First-principles data

With HSE06, we obtain for tetragonal PdTa (space group P4/nmm) (-1% uniaxial strain along [100]) a density of states within about 0.2 eV of the Fermi level of 0.341 states/eV per atom and a mean Fermi velocity of 7.125 10⁵ m/s. With r2SCAN, we obtain for tetragonal Nb₂ZrCaO₈ (space group I-4m2) (+4.5% shear strain between [110] and [001]) a calculated smallest direct gap of 3.708 eV.